DFT results

Calculations on the O–C complex (O_{i}–C_{i}) in 4H-SiC (4H polytype, charge +1, Cs symmetry, local vibrational mode: the 2nd highest of 4, shared by the defect's C and O) with DFT (r2SCAN) yield an isotope shift of the harmonic wavenumber (¹³C in place of ¹²C at the defect's C) of -17.2 cm-1, an isotope shift of the harmonic wavenumber (¹⁸O in place of ¹⁶O at the defect's O) of -3.9 cm-1 and an isotope shift of the harmonic wavenumber (¹³C in place of ¹²C at a C 1.47 Å from the defect's O) of -13.3 cm-1.
Calculations on the H–vacancy complex (H_{i}–V_{N}) in β-Si3N4 (charge +2, Cs symmetry, local vibrational mode: the only one) with DFT (r2SCAN) yield an isotope shift of the harmonic wavenumber (¹⁵N in place of ¹⁴N at a nearby N) of -2.3 cm-1.
With DFT (r2SCAN), we obtain for a B interstitial defect in cubic diamond (C) (charge +1, Cs but nearly C2v symmetry, local vibrational mode: the highest of 2, mainly a stretch of C-B) (remark: the structure may be metastable in r2SCAN) an isotope shift of the harmonic wavenumber (¹⁰B in place of ¹¹B at the defect's B) of 46.1 cm-1 and an isotope shift of the harmonic wavenumber (¹³C in place of ¹²C at a C 1.32 Å from the defect's B) of -33.2 cm-1.
Calculations on F on O's site next to interstitial H in α-quartz SiO2 [P3221] (charge 0, C1 symmetry, local vibrational mode: the 2nd highest of 4, a bend or wag of H across its bond to Si, in a phonon gap) with DFT (r2SCAN) (remark: its lab check passed, but had no case like this) yield an isotope shift of the harmonic wavenumber (³⁰Si in place of ²⁸Si at a Si 1.44 Å from the defect's H) of -2.6 cm-1.
With DFT (r2SCAN), we obtain for the W–C complex (W_{In}–C_{O}) in bixbyite In2O3 (charge +3, C1 symmetry, local vibrational mode: the highest of 2 found about its light atoms, mainly a stretch of W-C) (remark: its lab check passed, but had no case like this) an isotope shift of the harmonic wavenumber (¹³C in place of ¹²C at the defect's C) of -29.1 cm-1 and an isotope shift of the harmonic wavenumber (¹⁸O in place of ¹⁶O at an O 1.52 Å from the defect's C) of -3.4 cm-1.
With DFT (r2SCAN), we obtain for F on O's site next to interstitial H in monoclinic HfO2 [P21/c] (charge 0, at a 3-fold site of O, C1 symmetry, local vibrational mode: the 2nd highest of 3) an isotope shift of the harmonic wavenumber (D in place of the defect's H) of -388.7 cm-1 and a harmonic H/D wavenumber ratio (D in place of the defect's H) of 1.393.
With DFT (r2SCAN), we obtain for the O–H complex (O_{i}–H_{i}) in alpha-Al2O3 [R-3c, No. 167] (charge -1, C1 symmetry, local vibrational mode: the highest of 5, mainly a stretch of O-H) (remark: rough, as the stretch pulls hard on its neighbours) an isotope shift of the harmonic wavenumber (D in place of the defect's H) of -825.5 cm-1, a harmonic H/D wavenumber ratio (D in place of the defect's H) of 1.373 and an isotope shift of the harmonic wavenumber (¹⁸O in place of ¹⁶O at an O 0.99 Å from the defect's H) of -9.2 cm-1.
With DFT (r2SCAN), we obtain for B incorporated on the In sublattice in zinc-blende InP [F-43m, No. 216] (charge 0, Td symmetry, local vibrational mode: the highest of 2, 3-fold degenerate) an isotope shift of the harmonic wavenumber (¹⁰B in place of ¹¹B at the defect's B) of 20.2 cm-1.
Calculations on the H–C complex (H_{i}–C_{S}) in 2H-WS2 (2H polytype, at the measured lattice, charge -1, C3v symmetry, local vibrational mode: the highest of 4, mainly a stretch of C-H) with DFT (r2SCAN) yield an isotope shift of the harmonic wavenumber (D in place of the defect's H) of -818.8 cm-1, a harmonic H/D wavenumber ratio (D in place of the defect's H) of 1.359 and an isotope shift of the harmonic wavenumber (¹³C in place of ¹²C at the defect's C) of -9.5 cm-1.
With DFT (r2SCAN), we obtain for the H–Pt complex (H_{i}–Pt_{Si}) in Si-I (charge 0, Cs symmetry, local vibrational mode: the 2nd highest of 3, a bend or wag of H across its bond to Pt) an isotope shift of the harmonic wavenumber (³⁰Si in place of ²⁸Si at a nearby Si) of -1.1 cm-1.
With DFT (r2SCAN), we obtain for the H–S complex (H_{i}–S_{N}) in alpha-GaN (charge 0, Cs symmetry, local vibrational mode: the 3rd highest of 3) an isotope shift of the harmonic wavenumber (D in place of the defect's H) of -316.3 cm-1 and a harmonic H/D wavenumber ratio (D in place of the defect's H) of 1.350.
With DFT (r2SCAN), we obtain for Si on Ge's site next to interstitial H in diamond-cubic Ge [Fd-3m] (at the measured lattice, charge -1, C3v symmetry, local vibrational mode: the 2nd highest of 3, a bend or wag of H across its bond to Si, 2-fold degenerate) (remark: the cell may be too small) an isotope shift of the harmonic wavenumber (D in place of the defect's H) of -234.3 cm-1 and a harmonic H/D wavenumber ratio (D in place of the defect's H) of 1.401.